Simulation summary

According to r2SCAN+rVV10 shifted to the HSE06 gap, C₇H₇CeN₂O₈ [P1̄, #2] has an index of refraction at 589 nm along a principal axis tilted 45° from b of 1.61, a refractive index at 589 nm in a direction 48° from the a axis of 1.86 and a RI at 589 nm (43° from the c axis) of 2.34.
At the r2SCAN shifted to the HSE06 gap level, hafnium oxide [Pbcn, #60] shows a refractive index for 589 nm light polarised parallel to the a-axis of 2.02, a refractive index at 589 nm for light polarized along b of 2.04 and a real part of the refractive index for E ∥ c at 589 nm of 2.09. Measurements on HfO2 (phase not stated) find a refractive index of 1.95 (infrared).
At the r2SCAN shifted to the HSE06 gap level, Ba₂VSe₃F₂ [Pnma, #62] shows a refractive index for 589 nm light polarised parallel to the a-axis of 2.54, a refractive index at 589 nm for light polarized along b of 2.53 and a real part of the refractive index for E ∥ c at 589 nm of 2.39.
At the r2SCAN shifted to the HSE06 gap level, Rb₂SiP₄O₁₃ [P1̄, #2] shows an index of refraction at 589 nm along a principal axis tilted 43° from b of 1.56, a refractive index at 589 nm in a direction 36° from the a axis of 1.56 and a RI at 589 nm (16° from the c axis) of 1.58.
According to r2SCAN+rVV10 shifted to the HSE06 gap, PbGa₂PaBr₈ [P2/m, #10] has a refractive index at 589 nm in a direction 43° from the a axis of 1.97, a refractive index at 589 nm for light polarized along b of 2.03 and a RI at 589 nm (45° from the c axis) of 2.10.
According to r2SCAN+rVV10 shifted to the HSE06 gap, Tl₂PbPo₂ [R3̄m, #166] has an ordinary-ray index of refraction at a wavelength of 589 nm of 5.76 and a real part of the refractive index for E ∥ c at 589 nm of 5.69.
According to r2SCAN shifted to the HSE06 gap + spin-orbit coupling, NaLi₂SbBr₆ [R3, #146] has an ordinary-ray index of refraction at a wavelength of 589 nm of 2.22 and a real part of the refractive index for E ∥ c at 589 nm of 2.18.
According to r2SCAN shifted to the HSE06 gap, SrCuV₂O₇ [Pnma, #62] has a refractive index for 589 nm light polarised parallel to the a-axis of 2.07, a refractive index at 589 nm for light polarized along b of 2.06 and a real part of the refractive index for E ∥ c at 589 nm of 1.95.
At the r2SCAN+U shifted to the HSE06 gap level, GaCr2VO6 [R3] shows an ordinary-ray index of refraction at a wavelength of 589 nm of 2.25 and a real part of the refractive index for E ∥ c at 589 nm of 2.23.
According to r2SCAN shifted to the HSE06 gap, Ca₁₀(PO₄)₆Te [P3̄, #147] has an ordinary-ray index of refraction at a wavelength of 589 nm of 1.77 and a real part of the refractive index for E ∥ c at 589 nm of 1.79.
At the r2SCAN+rVV10 shifted to the HSE06 gap level, Ba₃Sr₃As₄P₂ [P6̄2m, #189] shows an ordinary-ray index of refraction at a wavelength of 589 nm of 2.88 and a real part of the refractive index for E ∥ c at 589 nm of 4.29.
According to r2SCAN shifted to the HSE06 gap, CaGa2As2 [P2/m] has a refractive index for 589 nm light polarised parallel to the a-axis of 4.07, a refractive index at 589 nm for light polarized along b of 4.10 and a refractive index along c* at a wavelength of 589 nm of 4.16.
At the r2SCAN shifted to the HSE06 gap level, K₂YNb₅O₁₅ [Cmmm, #65] shows a refractive index for 589 nm light polarised parallel to the a-axis of 2.37, a refractive index at 589 nm for light polarized along b of 2.22 and a real part of the refractive index for E ∥ c at 589 nm of 2.30.
At the r2SCAN+U shifted to the HSE06 gap level, NaCaMn₃Si₅O₁₄(OH) [P1̄, #2] shows a refractive index at 589 nm in a direction 27° from the a axis of 1.69, a RI at 589 nm (34° from the c axis) of 1.69 and a RI at 589 nm (56° from the c axis) of 1.71.
At the r2SCAN+rVV10 shifted to the HSE06 gap level, peretaite (CaSb₄O₄(SO₄)₂(OH)₂·2H₂O) shows a n(589 nm) for E ⊥ bc of 1.87, a refractive index at 589 nm for light polarized along b of 1.90 and a real part of the refractive index for E ∥ c at 589 nm of 1.95.
At the r2SCAN+U+rVV10 shifted to the HSE06 gap level, MnGa2Br4Cl4 [C2/m] shows a RI at 589 nm (46° from the c axis) of 1.83, a refractive index at 589 nm for light polarized along b of 1.86 and a refractive index at 589 nm in a direction 40° from the a axis of 1.89.
According to r2SCAN+rVV10 shifted to the HSE06 gap, C₇H₅BrN₂S [P1̄, #2] has a RI at 589 nm (24° from the c axis) of 1.66, a refractive index (589 nm, nearly ⊥ bc plane) of 1.87 and an index of refraction at 589 nm along a principal axis tilted 19° from b of 2.02.
At the r2SCAN+rVV10 shifted to the HSE06 gap level, K₄CeY₃Se₈ [R3̄m, #166] shows an ordinary-ray index of refraction at a wavelength of 589 nm of 2.19 and a real part of the refractive index for E ∥ c at 589 nm of 2.08.
According to r2SCAN+rVV10 shifted to the HSE06 gap, C8H12N8O5 [P-1] has an index of refraction at 589 nm along a principal axis tilted 40° from b of 1.48, a RI at 589 nm (26° from the c axis) of 1.88 and a refractive index at 589 nm in a direction 48° from the a axis of 1.99.
According to r2SCAN+rVV10 shifted to the HSE06 gap, K₂CaYbP₂ [P4̄m2, #115] has an ordinary-ray index of refraction at a wavelength of 589 nm of 2.67 and a real part of the refractive index for E ∥ c at 589 nm of 2.45.
According to r2SCAN shifted to the HSE06 gap, K₃NaOsO₆ [R3̄c, #167] has an ordinary-ray index of refraction at a wavelength of 589 nm of 2.30 and a real part of the refractive index for E ∥ c at 589 nm of 2.31.
According to r2SCAN+rVV10 shifted to the HSE06 gap, Rb₂Sb₄S₇ [P2₁/c, #14] has a RI at 589 nm (17° from the c axis) of 2.73, a refractive index at 589 nm for light polarized along b of 3.46 and a refractive index at 589 nm in a direction 22° from the a axis of 3.77.
At the r2SCAN+rVV10 shifted to the HSE06 gap level, PuHCl₅ [C2/c, #15] shows a refractive index at 589 nm for light polarized along b of 1.87, a RI at 589 nm (25° from the c axis) of 1.96 and a refractive index at 589 nm in a direction 53° from the a axis of 2.16.
According to r2SCAN+rVV10 shifted to the HSE06 gap, C3H7NS [P212121] has a refractive index for 589 nm light polarised parallel to the a-axis of 1.79, a refractive index at 589 nm for light polarized along b of 1.92 and a real part of the refractive index for E ∥ c at 589 nm of 1.69.